First-principles data

Within r2SCAN, tetragonal ScHfRhGa (space group No. 99) is found to have a principal component of the electric field gradient at the scandium site of -1.00 ×10²¹ V/m², an asymmetry parameter of the electric field gradient at Sc of 0.00, an absolute value of the nuclear quadrupole coupling constant of scandium of 5.31 MHz, a highest NQR transition frequency for Sc of 1.14 MHz, a principal component of the electric field gradient at the hafnium site of 4.08 ×10²¹ V/m² and an asymmetry parameter of the electric field gradient at Hf of 0.00. Within r2SCAN+rVV10, monoclinic Rb2MgPu2S6 (space group No. 12) is found to have a principal component of the electric field gradient at the rubidium site of -6.14 ×10²¹ V/m², an asymmetry parameter of the electric field gradient at Rb of 0.06, an absolute value of the nuclear quadrupole coupling constant of rubidium of 19.8 MHz, a highest NQR transition frequency for Rb of 9.92 MHz, a principal component of the electric field gradient at the magnesium site of -0.33 ×10²¹ V/m² and an asymmetry parameter of the electric field gradient at Mg of 0.55. rhombohedral Y2Ni5Zn12 (space group No. 166) was studied in r2SCAN, where its principal component of the electric field gradient at the yttrium site equals 0.34 ×10²¹ V/m² and its asymmetry parameter of the electric field gradient at Y equals 0.00. triclinic C17H13FN2OS (space group No. 2) was studied in r2SCAN+rVV10, where its principal component of the electric field gradient at the oxygen site equals -14.6 ×10²¹ V/m², its asymmetry parameter of the electric field gradient at O equals 0.13, its absolute value of the nuclear quadrupole coupling constant of oxygen equals 9.02 MHz, its highest NQR transition frequency for O equals 2.70 MHz, its principal component of the electric field gradient at the sulfur site equals 19.8 ×10²¹ V/m² and its asymmetry parameter of the electric field gradient at S equals 0.78. Within r2SCAN, HfNb2Al2 (space group P4/mbm) is found to have a principal component of the electric field gradient at the hafnium site of 3.80 ×10²¹ V/m², an asymmetry parameter of the electric field gradient at Hf of 0.00, an absolute value of the nuclear quadrupole coupling constant of hafnium of 310 MHz, a highest NQR transition frequency for Hf of 66.4 MHz, a principal component of the electric field gradient at the niobium site of -6.75 ×10²¹ V/m² and an asymmetry parameter of the electric field gradient at Nb of 0.25. Within r2SCAN, monoclinic Cs2K2IrO4 (space group No. 12) is found to have a principal component of the electric field gradient at the cesium site of 15.6 ×10²¹ V/m², an asymmetry parameter of the electric field gradient at Cs of 0.65, an absolute value of the nuclear quadrupole coupling constant of cesium of 1.29 MHz, a highest NQR transition frequency for Cs of 0.265 MHz, a principal component of the electric field gradient at the potassium site of 4.03 ×10²¹ V/m² and an asymmetry parameter of the electric field gradient at K of 0.57. ZrMo2O8 (space group P-31c) was studied in r2SCAN+rVV10, where its principal component of the electric field gradient at the molybdenum site equals 4.45 ×10²¹ V/m², its asymmetry parameter of the electric field gradient at Mo equals 0.60, its absolute value of the nuclear quadrupole coupling constant of molybdenum equals 2.37 MHz and its highest NQR transition frequency for Mo equals 0.668 MHz. orthorhombic SrAgAl2 (space group No. 63) was studied in r2SCAN, where its principal component of the electric field gradient at the aluminum site equals 1.87 ×10²¹ V/m², its asymmetry parameter of the electric field gradient at Al equals 0.37, its absolute value of the nuclear quadrupole coupling constant of aluminum equals 6.63 MHz and its highest NQR transition frequency for Al equals 1.94 MHz.